formula & functional & FID time T2* [µs] & transverse relaxation time T2 [ms] \\
\hline
NV⁻ center in diamond (0.57% ¹³C) with Ge at both the cap and back sites under (+2, +2, −2)% strain & r2SCAN hyperfine tensors in a cluster-correlation expansion & 3.17 & 1.70 \\